Calculations on Bi_6 cluster on the clean InP(110) surface (lowest form found, unreacted with the surface) with GGA-PBEsol (remark: the same calculation in r2SCAN+rVV10 missed its lab check; may include a change of the surface itself) yield an adatom detachment energy (one atom, final state an isolated adatom) of 1.22 eV. With r²SCAN+rVV10, we obtain for a 4-atom Ta nanocluster on the CH3-capped Si(111) surface, one CH3 per top Si atom (lowest form found, unreacted with the surface) (remark: this method missed its lab check; may include a change of the surface itself; includes a change of depth between the clusters; rests on an intact structure that is metastable against reacting with the surface) an adatom detachment energy (one atom, final state an isolated adatom) of 5.56 eV.